{"formula": "BiF₃", "sg": "No. 167", "xc": "r²SCAN", "energy of the next band above the CBM at the same k-point, relative to the CBM [eV]": 0.02, "mh* along the lightest direction [m0]": 0.31, "mh* along the heaviest direction [m0]": 0.31, "splitting between the spin-up and spin-down valence band maxima [eV]": 0.00}
{"formula": "Ti₃HfPb₄O₁₂", "sg": "No. 107", "xc": "r²SCAN", "bulk modulus B [GPa]": 87}
{"formula": "P₂O₅", "sg": "No. 15", "case": "temperature: 300, grain: 20", "xc": "r²SCAN", "κph ∥ c (300 K, BTE, r2SCAN) [W/mK]": 24.69}
{"formula": "Al₈Ga₄SrO₁₉", "sg": "No. 194", "xc": "r²SCAN", "density ρ [g cm⁻³]": 4.80, "cohesion energy [eV per atom]": 5.95}
{"formula": "Ga₂Se₅", "sg": "No. 87", "xc": "HSE06", "theoretical lowest direct bandgap [eV]": 2.35, "theoretical Eg (with SOC) [eV]": 2.26}
{"formula": "ZnBa₂Se₃", "sg": "No. 62", "case": "temperature: 300, bands: hse06, carriers: holes, doping: 19", "xc": "AMSET (r2SCAN's bands fitted to HSE06's, with spin-orbit coupling)", "p-type carrier mobility at 300 K computed with AMSET [cm²/(V s)]": 10, "AMSET hole mobility along the second-best axis at 300 K [cm²/(V s)]": 11, "ratio of POP to total scattering rate for holes in the pristine crystal at T = 300 K [%]": 99, "intrinsic hole–polar-phonon scattering rate at 300 K [per ps]": 198.7, "AMSET-calculated mobility at 300 K for a hole concentration of 10¹⁹ cm⁻³ [cm²/(V s)]": 18, "p-type conductivity at p = 10¹⁹ cm⁻³ and 300 K (AMSET) [S/cm]": 29}
{"formula": "Be₅Ti₄Si₃", "sg": "No. 10", "xc": "phonons alone in PBEsol, at 300 K", "300 K mean free path of conduction electrons [nm]": 10.5}
{"formula": "SnMnGeO₆", "sg": "No. 149", "case": "temperature: 300", "xc": "Boltzmann equation in r2SCAN+U", "remark": "without scattering by spins", "isotropically averaged lattice contribution to the thermal conductivity at 300 K (DFT+U, r2SCAN functional) [W/mK]": 30.1, "κ_lat along the lowest-conductivity axis (T = 300 K, BTE, r²SCAN+U) [W/mK]": 29.72, "r2SCAN+U Boltzmann-transport phonon thermal conductivity anisotropy factor (highest/lowest direction) at T = 300 K": 1.02}